Simulation summary

| Compound | Symmetry | Functional | Formation enthalpy [eV/atom] | experiment |
|---|---|---|---|---|
| YTi6S13Cl | R3 | HSE06+D3 | -1.50 | - |
| Mg2CdO3 | P-3m1, #164 | r2SCAN+rVV10 | -2.42 | - |
| KTi3N4 | R-3m, #166 | r2SCAN | -1.53 | - |
| BaMgTe2 | Fdd2 | r2SCAN+rVV10 | -1.49 | - |
| FeNiGe | F-43m, #216 | r2SCAN | -0.08 | - |
| Co3Ni2Ga | C2/m, #12 | r2SCAN | -0.08 | - |
| BaHgTe2 | Pa-3, #205 | r2SCAN+rVV10 | -1.10 | - |
| chalcopyrite ZnGeN2 | - | HSE06 | -0.25 | - |
| VO | Pmmn, #59 | r2SCAN | -2.23 | VO (face-centred cubic, Fm-3m): formation enthalpy -431.8 kJ/mol, or -2.238 eV/atom (298 K) |
| BaEuWO5 | Pnma, #62 | r2SCAN | -2.94 | - |
| Sn5O8 | P21/c, #14 | r2SCAN+rVV10 | -1.79 | - |
| Ce3SiN4 | I4/mcm, #140 | r2SCAN | -1.49 | - |